Computed values

InSr [Pm-3m] by PBEsol → density ρ 5.25 g/cm^3, N(E_F) 0.55 per eV per atom
BiGeNbO6 [P312] by the Bethe-Salpeter equation (on r2SCAN's bands) → lowest singlet exciton binding energy from the Bethe–Salpeter equation 0.218 eV
AcF6H3 [Pm-3] by HSE06 → magnetic moment 0.00 μ_B/atom
Rb2S4Zr [Pbca] by r2SCAN+rVV10 → magnetic moment 0.00 μ_B/atom
Mo2CoP3 [P63/mmc] by r2SCAN → average volume per atom 13.5 A^3/atom
B2Co5Mg2Si [P4/mbm] by r2SCAN → ΔE_f -0.28 eV per atom
CsLiMoO4 [R3] by r2SCAN+U → magnetic moment 0.00 μ_B/atom
KPtRbTe2 [Imm2], temperature: 300, bands: hse06, carriers: holes, doping: 19 by phonons at Γ and the response to a field (r2SCAN+rVV10) → static dielectric constant used in AMSET 9.5, ħω_po 14 meV
AgSbP2S6 [R-3] by r2SCAN → average volume per atom 23.8 A^3/atom
AuLi2N3 [R-3m] by r2SCAN → ΔE_f -0.30 eV per atom
ScRh2Be3 [P6/mmm] by r2SCAN → density ρ 6.03 g/cm^3, decomposition energy (negative if stable) 120 meV per atom, atomization energy per atom 4.97 eV per atom, N(E_F) 0.41 per eV per atom
BInZr3 [Pm-3m] by r2SCAN → average volume per atom 20.2 A^3/atom
BiO4Ta [P2/c] by r2SCAN, on the structure from HSE06 → optical relative permittivity at the r²SCAN level 5.71
Zr2N2S [P63/mmc] by r2SCAN → density ρ 5.52 g/cm^3, decomposition energy (negative if stable) -181 meV per atom, atomization energy per atom 6.77 eV per atom
Au4Ga4Na [I422] by r2SCAN → magnetic moment 0.00 μ_B/atom
Cu2GaPr [Fm-3m] by r2SCAN (remark: 4f moments left out) → magnetic moment 0.00 μ_B/atom
ZrCuP [Pnma] by PBEsol → ΔE_f -0.92 eV per atom
Cu2InO4Sc [R-3m] by HSE06 → magnetic moment 0.00 μ_B/atom
PtSnSe [P213] by r2SCAN, of the electrons alone, at long wavelengths → refraction index 4.670, n_max − n_min 0.000
Li2SiTe4Zn [I-42m] by r2SCAN → theoretical band gap 1.34 eV
BaCaGe [P4/nmm], temperature: 300, doping: 20 by a constant relaxation time in r2SCAN with spin-orbit coupling → Seebeck coefficient at 300 K and an electron concentration of 10²⁰ cm⁻³ in the constant relaxation time approximation -48 uV/K, p-type Seebeck coefficient S (CRTA, p = 10²⁰ cm⁻³, T = 300 K) 139 uV/K
AgIMnO6 [R3] by r2SCAN+U (remark: the magnetic order is undecided) → magnetic moment 0.33 μ_B/atom
ScPd6In [Fm-3m] by r2SCAN → ΔE_f -0.67 eV per atom
Cs5AgCl4 [P4/mmm] by r2SCAN → density ρ 4.11 g/cm^3, decomposition energy (negative if stable) 28 meV per atom, atomization energy per atom 2.92 eV per atom